Simulation summary

- rubidium chromium sulfide (RbCr$_3$S$_5$) in C2/m: r2SCAN isochoric specific heat capacity (298 K) 0.498 kJ/(kg K)
- sphalerite (ZnS): r2SCAN isochoric specific heat capacity (298 K) 0.461 kJ/(kg K)
- yttrium vanadium fluoride (YVF$_5$) in C2/c: r2SCAN+U isochoric specific heat capacity (298 K) 0.635 kJ/(kg K)
- NaPdPS$_4$ in I4/mcm: r2SCAN isochoric specific heat capacity (298 K) 0.525 kJ/(kg K)
- cesium tin fluoride (CsSnF$_3$) in Pnma: r2SCAN isochoric specific heat capacity (298 K) 0.373 kJ/(kg K)
- silver aluminum tin selenide (AgAlSnSe$_4$) in I$\bar{4}$: r2SCAN+rVV10 isochoric specific heat capacity (298 K) 0.287 kJ/(kg K)
- CsCN$_7$ in P2$_1$2$_1$2$_1$: r2SCAN isochoric specific heat capacity (298 K) 0.527 kJ/(kg K)
- rubidium manganese sulfide (Rb$_2$MnS$_2$) in Ibam: r2SCAN+rVV10 isochoric specific heat capacity (298 K) 0.408 kJ/(kg K)
- SrAs$_2$O$_6$ in P$\bar{3}$1m: r2SCAN isochoric specific heat capacity (298 K) 0.470 kJ/(kg K)
- orthorhombic LaS$_2$: r2SCAN isochoric specific heat capacity (298 K) 0.340 kJ/(kg K)
- silver gallium aluminum selenide (Ag$_3$Ga$_2$AlSe$_6$) in I$\bar{4}$: r2SCAN isochoric specific heat capacity (298 K) 0.293 kJ/(kg K)
- wadsleyite (Mg2SiO4) in Imma: r2SCAN isochoric specific heat capacity (298 K) 0.818 kJ/(kg K)
- Na4SiO4 in P-1: r2SCAN isochoric specific heat capacity (298 K) 0.942 kJ/(kg K)
- Mn$_2$(SO$_4$)(OH)$_2$ in C2/c: r2SCAN+U isochoric specific heat capacity (298 K) 0.717 kJ/(kg K)
- barium calcium antimonide (BaCa$_2$Sb$_2$) in P$\bar{3}$m1: r2SCAN+rVV10 isochoric specific heat capacity (298 K) 0.262 kJ/(kg K)
- Ag(XeF$_2$)$_2$(PF$_6$) in I4/mcm: r2SCAN+rVV10 isochoric specific heat capacity (298 K) 0.477 kJ/(kg K)
- Sr$_6$YAl(BO$_3$)$_6$ in R$\bar{3}$: r2SCAN isochoric specific heat capacity (298 K) 0.537 kJ/(kg K)
- SrLaAuSe$_2$S in Cmcm: r2SCAN+rVV10 isochoric specific heat capacity (298 K) 0.235 kJ/(kg K)
- titanium oxide (Ti$_3$O$_5$) in C2/m: r2SCAN+U isochoric specific heat capacity (298 K) 0.669 kJ/(kg K)
- lead tin telluride (Pb$_7$SnTe$_8$) in Fm$\bar{3}$m: r2SCAN+rVV10 isochoric specific heat capacity (298 K) 0.152 kJ/(kg K)
- GdMoO$_4$Br in P$\bar{1}$: r2SCAN isochoric specific heat capacity (298 K) 0.350 kJ/(kg K)
- BaTi4O9 in Pmmn: r2SCAN isochoric specific heat capacity (298 K) 0.558 kJ/(kg K)
- titanium tin oxide (TiSnO$_4$) in I$\bar{4}$m2: r2SCAN isochoric specific heat capacity (298 K) 0.481 kJ/(kg K)
- NASICON-type NaZr$_2$(PO$_4$)$_3$: r2SCAN isochoric specific heat capacity (298 K) 0.609 kJ/(kg K)
- silver aluminum chloride (AgAlCl$_5$) in C2/c: r2SCAN+rVV10 isochoric specific heat capacity (298 K) 0.509 kJ/(kg K)
- barium strontium oxide (BaSr$_2$O$_3$) in Immm: r2SCAN isochoric specific heat capacity (298 K) 0.379 kJ/(kg K)
- beta-LiAsSe$_2$: r2SCAN isochoric specific heat capacity (298 K) 0.394 kJ/(kg K)
- lanthanum yttrium oxide (LaY$_3$O$_6$) in Ia$\bar{3}$: r2SCAN isochoric specific heat capacity (298 K) 0.410 kJ/(kg K)
- Ba$_2$GeP$_2$ in P2$_1$/c: r2SCAN+rVV10 isochoric specific heat capacity (298 K) 0.287 kJ/(kg K)
- nickel aluminum chloride (NiAl$_2$Cl$_8$) in C2/c: r2SCAN+U+rVV10 isochoric specific heat capacity (298 K) 0.616 kJ/(kg K)
- copper titanium sulfide (Cu$_4$TiS$_4$) in I$\bar{4}$2m: r2SCAN isochoric specific heat capacity (298 K) 0.471 kJ/(kg K)
- barium tin sulfide (Ba$_3$Sn$_2$S$_7$) in P2$_1$/c: r2SCAN+rVV10 isochoric specific heat capacity (298 K) 0.318 kJ/(kg K)